First-principles data

When Fm-3m MgO (100) grown on P6_3/mmc MgMoN2 (10-12) is calculated with r2SCAN+rVV10, the work of separation is 1.07 J/m², the shortest distance across is 2.15 Å and the interface dipole is -1.71 eV.

We ran r2SCAN+rVV10 on P-4m2 Ga2AsP (001) [zincblende (100)] grown on I4_1/amd TiO2 (112) and found that its work of separation is 0.670 J/m², its shortest distance across is 1.96 Å and its interface dipole is -0.495 eV.

We ran r2SCAN+rVV10 on I-42d MgGeP2(101) on C2/c MgGeO3(110) and found that its work of separation is 0.926 J/m², its shortest distance across is 1.99 Å and its interface dipole is 0.770 eV.

We ran r2SCAN+rVV10 on Fd-3m TiW (110) [bcc (110)] grown on Fm-3m Cu (100), coincidence cell 4 and found that its work of separation is 4.21 J/m², its shortest distance across is 2.52 Å and its contact potential is -0.0447 eV.

When Pm-3m Ti3InN(100) on Im-3m W(100) is calculated with r2SCAN+rVV10, the work of separation is 5.21 J/m², the shortest distance across is 2.10 Å and the contact potential is -0.707 eV.

We ran r2SCAN+rVV10 on Im-3m Fe(110) on Pm-3m FeCo(110) and found that its work of separation is 6.00 J/m², its shortest distance across is 2.45 Å and its contact potential is 0.0506 eV.

We ran r2SCAN+rVV10 on C2/c Ta2O5(110) on Fm-3m KBr(100) and found that its work of separation is 0.598 J/m², its shortest distance across is 2.56 Å and its interface dipole is 1.31 eV.

When P6_3/mmc GaSe (0001) grown on P-4m2 CdZnTe2 (112) [zincblende (110)] is calculated with r2SCAN+rVV10, the work of separation is 0.179 J/m², the shortest distance across is 3.71 Å and the interface dipole is -0.0539 eV.

When Pnma PdSi(011) on P63/mmc Ru(10-10), fit 3 is calculated with r2SCAN+rVV10, the work of separation is 3.87 J/m², the shortest distance across is 2.28 Å and the contact potential is -0.0614 eV.

We ran r2SCAN+rVV10 on Cc Cu2SiS3 (010) grown on P6_3/mmc MoTe2 (0001), coincidence cell 2 and found that its work of separation is 0.256 J/m², its shortest distance across is 3.52 Å and its interface dipole is 0.00347 eV.

We ran r2SCAN+rVV10 on Fm-3m CaS (100) grown on C2/c Ba2ZnO3 (001) and found that its work of separation is 0.717 J/m², its shortest distance across is 2.24 Å and its interface dipole is 0.808 eV.

We ran r2SCAN+rVV10 on P-3m1 Nd2O2Se (01-11) grown on Pmn2_1 Cu2MgSiS4 (010) and found that its work of separation is 0.474 J/m², its shortest distance across is 2.55 Å and its interface dipole is -0.690 eV.

We ran r2SCAN+rVV10 on P4_2/mnm Bi2MgO6 (110) grown on Fm-3m Na2Se (110) and found that its work of separation is 1.56 J/m², its shortest distance across is 2.18 Å and its interface dipole is 2.34 eV.

When Fm-3m Co2FeGa (111) grown on F-43m BN (110) is calculated with r2SCAN+rVV10 (remark: this method failed a lab check: work of separation), the work of separation is 2.27 J/m².

We ran r2SCAN+rVV10 on P63/mmc Nd(0001) on Pnnm CrB4(001) and found that its work of separation is 3.47 J/m², its shortest distance across is 2.52 Å and its contact potential is -1.43 eV.

When P6_3/mmc Zr (0001) grown on F-43m SiGe (110) is calculated with r2SCAN+rVV10 (remark: this method failed a lab check: work of separation), the work of separation is 3.27 J/m².

We ran r2SCAN+rVV10 on P63/mmc Ru(10-10) on I41/amd Mo2N(100) and found that its work of separation is 4.39 J/m², its shortest distance across is 2.12 Å and its contact potential is 0.857 eV.

When Fm-3m Ag (110) grown on R-3m Sr2NI (10-14) is calculated with r2SCAN+rVV10 (remark: this method failed a lab check: work of separation), the work of separation is 1.10 J/m².

We ran r2SCAN+rVV10 on Fm-3m LaSb (100) grown on R-3 BaSnF6 (10-10) (remark: this method failed a lab check: work of separation) and found that its work of separation is 0.625 J/m².

We ran r2SCAN+rVV10 on V (110) on HfO2 (−111) (baddeleyite type) (remark: this method failed a lab check: a work of adhesion's change between two substrates) and found that its work of separation is 2.53 J/m², its work of adhesion (at most twice the metal's surface energy) is 2.53 J/m² and its contact angle is 97.8 degrees.

When P4/mmm TiAlN2(001) [rock salt (100)] on Pm-3m CuAu3(100) is calculated with r2SCAN+rVV10, the work of separation is 2.84 J/m², the shortest distance across is 2.37 Å and the contact potential is -2.90 eV.

When Ibam SiSe2 (010) grown on P4/nmm AgLaOS (001), coincidence cell 2 is calculated with r2SCAN+rVV10, the work of separation is 0.551 J/m², the shortest distance across is 2.68 Å and the interface dipole is -0.494 eV.

When Fm-3m NdSb (100) grown on P4_2/mnm SnO2 (100) is calculated with r2SCAN+rVV10 (remark: this method failed a lab check: work of separation), the work of separation is 0.967 J/m².

We ran r2SCAN+rVV10 on Cmc21 Ca3Ti2O7(100) on Pcca BiGaO3(001) and found that its work of separation is 1.27 J/m², its shortest distance across is 1.94 Å and its interface dipole is -3.22 eV.

We ran r2SCAN+rVV10 on P6/mmm VB2 (10-11) grown on P6_3/mmc TlInS2 (0001) (remark: this method failed a lab check: work of separation) and found that its work of separation is 0.574 J/m².

When P63/mcm Zr5Al3C(10-10) on P63/mmc MoSe2(0001) is calculated with r2SCAN+rVV10 (remark: this method failed a lab check: work of separation), the work of separation is 0.922 J/m².

When Fm-3m Au(100) on Fm-3m NaF(100) is calculated with r2SCAN+rVV10 (remark: this method failed a lab check: work of separation), the work of separation is 0.403 J/m².

We ran r2SCAN+rVV10 on In(101) on YF3(001) (β-YF3 structure) (remark: this method failed a lab check: a work of adhesion's change between two substrates) and found that its work of separation is 0.420 J/m², its work of adhesion (at most twice the metal's surface energy) is 0.415 J/m² and its contact angle is 101 degrees.

When P6_3/mmc Al5C3N (0001) grown on I-42d CuInSe2 (101) is calculated with r2SCAN+rVV10, the work of separation is 0.608 J/m², the shortest distance across is 1.99 Å and the interface dipole is -0.834 eV.

When Os(0001) on BeO(11−20) (wurtzite structure) is calculated with r2SCAN+rVV10 (remark: this method failed a lab check: a work of adhesion's change between two substrates), the work of separation is 1.09 J/m², the work of adhesion (at most twice the metal's surface energy) is 1.09 J/m² and the contact angle is 134 degrees.

We ran r2SCAN+rVV10 on P-3m1 La2O3(0001) on I4/mmm Sr4As2O(001) and found that its work of separation is 0.870 J/m², its shortest distance across is 2.40 Å and its interface dipole is -0.428 eV.

We ran r2SCAN+rVV10 on Fm-3m PbS (100) grown on P6_3/mmc MoTe2 (0001) and found that its work of separation is 0.402 J/m², its shortest distance across is 3.73 Å and its interface dipole is -0.101 eV.